First-principles data

| Crystal | Symmetry | Case | Theory | Remark | Result |
|---|---|---|---|---|---|
| Ag3Sn | Pmmn | D0a structure, axes b < c < a, in tension along [001], other stresses relaxed | DFT-r2SCAN | past the first instability in r2SCAN | ρv² of the slowest elastic wave at 17.5% elongation -1.2 GPa |
| hexagonal Zr | No. 194 | shear plane (0001), shear direction [11̄00], remaining stresses zero | DFT-r2SCAN | - | lowest Christoffel eigenvalue ρv² over all propagation directions at 15.8% shear strain 7.9 GPa |
| cubic CoAl | No. 221 | under uniaxial compression along [100], all other stress components relaxed | DFT-r2SCAN | run without spin, though a magnetic state lies lower at the highest stress | stiffness of the softest long-wavelength acoustic mode at 4% compressive strain 56.5 GPa; stiffness of the softest long-wavelength acoustic mode at 6% compressive strain 24.1 GPa |
| hexagonal NbSi₂ | No. 180 | C40 structure, uniaxial tension along [0001], all other stress components relaxed | DFT-r2SCAN | - | ρv² of the slowest elastic wave at 10% elongation 87.6 GPa; ρv² of the slowest elastic wave at 15% elongation 61.6 GPa |
| cubic MgAl₂O₄ | No. 227 | spinel, [110] tension, all other stress components relaxed | DFT-r2SCAN | - | ρv² of the slowest elastic wave at 10% elongation 32.3 GPa; ρv² of the slowest elastic wave at 15% elongation 10.2 GPa |
| TiN | Fm-3m | in shear on (111) along [1-10], other stresses relaxed | DFT-r2SCAN | - | lowest Christoffel eigenvalue ρv² over all propagation directions at 14% shear strain 112.6 GPa; lowest Christoffel eigenvalue ρv² over all propagation directions at 17.5% shear strain 84.2 GPa |
| hexagonal TaN | No. 189 | ε-phase, shear on the (112̄0) plane in the [0001] direction, all other stresses relaxed | DFT-r2SCAN | - | lowest Christoffel eigenvalue ρv² over all propagation directions at 17.5% shear strain 7.4 GPa |
| rhombohedral Ga₂O₃ | No. 167 | corundum-type, [21̄1̄0] tensile loading, remaining stresses kept at zero | DFT-r2SCAN | past the first instability in r2SCAN | ρv² of the slowest elastic wave at 11.6% elongation -12.6 GPa |
| AlAs | F-43m | in compression along [100], other stresses relaxed | DFT-r2SCAN | - | stiffness of the softest long-wavelength acoustic mode at 24% compressive strain 7.3 GPa |
| cubic ZrN | No. 225 | hydrostatic tensile loading | DFT-r2SCAN | - | stiffness of the softest long-wavelength acoustic mode at 4% mean linear strain 105.6 GPa; stiffness of the softest long-wavelength acoustic mode at 6% mean linear strain 68.3 GPa |
| cubic Ni₃Al | No. 221 | L1₂, (111) plane, [112̄] shear direction, other stresses zero | DFT-PBEsol | - | lowest Christoffel eigenvalue ρv² over all propagation directions at 7% shear strain 32.9 GPa; lowest Christoffel eigenvalue ρv² over all propagation directions at 10.5% shear strain 21.0 GPa |
| cubic Al₃Sc | No. 221 | L12 structure, confined uniaxial strain perpendicular to (100), laterally clamped cell | DFT-r2SCAN | past the first instability in r2SCAN | ρv² of the slowest elastic wave at 15% elongation -1.9 GPa; ρv² of the slowest elastic wave at 24% elongation 5.1 GPa |
| cubic CdTe | No. 216 | isotropic in-plane tensile strain, (100) orientation, out-of-plane lattice spacing optimized | DFT-r2SCAN | - | stiffness of the softest long-wavelength acoustic mode at 16% biaxial strain 5.4 GPa |
| TiAl | P4/mmm | L10 structure, in shear on (111) along [11-2], other stresses relaxed | DFT-r2SCAN | run without spin, though a magnetic state lies lower at the highest stress; past the first instability in r2SCAN | lowest Christoffel eigenvalue ρv² over all propagation directions at 14% shear strain 21.0 GPa; lowest Christoffel eigenvalue ρv² over all propagation directions at 17.5% shear strain 12.0 GPa |
| orthorhombic Si₂N₂O | No. 36 | sinoite-type, c < b < a setting, (001)[010] shear, all other stress components relaxed | DFT-r2SCAN | - | lowest Christoffel eigenvalue ρv² over all propagation directions at 21% shear strain 33.0 GPa |
| orthorhombic TiSi₂ | No. 63 | C49 structure, axes a < c < b, shear on (010) along [100], all other stresses relaxed | DFT-r2SCAN | past the first instability in r2SCAN | lowest Christoffel eigenvalue ρv² over all propagation directions at 21% shear strain -17.0 GPa |
| tetragonal SiO₂ | No. 136 | rutile type, tensile loading in the [100] direction, transverse and shear stresses relaxed | DFT-r2SCAN | past the first instability in r2SCAN | ρv² of the slowest elastic wave at 12.5% elongation 89.8 GPa; ρv² of the slowest elastic wave at 15% elongation 58.0 GPa; ρv² of the slowest elastic wave at 17.5% elongation 26.7 GPa |
| trigonal Si₃N₄ | No. 159 | α-Si₃N₄ structure type, shear on the (0001) plane along [112̄0], all other stress components relaxed | DFT-r2SCAN | the indices depend on the axes' setting, which may be turned 180° about c from the usual one | lowest Christoffel eigenvalue ρv² over all propagation directions at 35% shear strain 26.0 GPa |
| tetragonal TaAl₃ | No. 139 | D022 structure, uniaxial tension along [001] at a constant hydrostatic tension of 2 GPa, all other stress components relaxed, stress and strain measured from the hydrostatic state | DFT-r2SCAN | - | ρv² of the slowest elastic wave at 12.5% elongation 42.9 GPa |
| hexagonal WC | No. 187 | WC-type, [21̄1̄0] tension under a constant hydrostatic pressure of 4 GPa, other stress components relaxed, stress and strain relative to the hydrostatic state | DFT-r2SCAN | - | ρv² of the slowest elastic wave at 20% elongation 48.1 GPa |
| hexagonal IrAl₃ | No. 194 | Na₃As-type crystal, [0001] tensile test, cell otherwise free to relax | DFT-r2SCAN | - | ρv² of the slowest elastic wave at 12.5% elongation 25.4 GPa |
| cubic PtAl₂ | No. 225 | C1 (fluorite) structure, balanced biaxial tensile strain in (110), out-of-plane lattice spacing relaxed | DFT-r2SCAN | past the first instability in r2SCAN | stiffness of the softest long-wavelength acoustic mode at 4% biaxial strain 6.6 GPa; stiffness of the softest long-wavelength acoustic mode at 4.5% biaxial strain -2.0 GPa |